DFT results

Task: estimate the r2SCAN result for V_O near the a-Al₂O₃/a-SiO₂ interface (site in the amorphous Al₂O₃ film, 2.6 Å off interface 1, CN = 3 (Al)) (remark: one site in one model; a metastable level in HSE06; the glass itself may hold the carrier; not converged with the cell's size; the same calculation in HSE06 missed its lab check).
Answer: E(-1/-2) − E_V, with E_V of amorphous Al₂O₃ 4.14 eV

Task: estimate the PBEsol (partly with r²SCAN force constants) + T-matrix and Boltzmann transport result for interstitial Zn in MgO in Fm-3m (charge +2, no free-carrier scattering) (remark: the same calculation in r2SCAN missed its lab check on dopants that give free carriers; the defect's scattering is probably a little low).
Answer: lattice thermal conductivity at 300 K for a defect concentration of 1 × 10¹⁷ cm⁻³ 54.2 W m-1 K-1, κ_ph (T = 300 K, n_def = 1 × 10¹⁸ cm⁻³) 53.5 W m-1 K-1, κ_L at 300 K with 1 × 10¹⁹ defects/cm³ 48.8 W m-1 K-1, lattice thermal conductivity (LTC) with 1 × 10^20 defects/cm^3 at T = 300 K 31.0 W m-1 K-1 and 300 K lattice thermal conductivity at a defect density of 1E21 cm-3 11.6 W m-1 K-1

Task: estimate the r²SCAN-D4//ωB97X-D3(BJ) result for the gas-phase dissociative ionization e⁻ + tmeda → (CH3)2NCH2CH2N(CH2)CH3⁺ + H + 2 e⁻ (parent molecule: tetramethylethylenediamine).
Answer: 0 K thermochemical threshold energy 8.88 eV

Q: What does ωB97M-V/SMD//B3LYP-D4 give for the aqueous cleavage of the Si-F bond of Si(SiH3)3-F (a cluster model of silicon after a halogen's etch) by HO2⁻ (keeping its O-O bond) (extra explicit waters: 3, etchant: 1 M, mechanism: associative) (remark: this method missed its lab check)?
A: The activation free energy at 25 °C (largest rise from the reactants or any earlier minimum, on or off the pathway) is 43.2 kJ/mol, the per-bond log10 TST rate (rate in s⁻¹) for 1 M etchant at T = 25 °C is 5.2 and the base-10 logarithm of the second-order rate constant per bond in L/(mol·s) from the Eyring equation at 25 °C and infinite dilution is 7.2.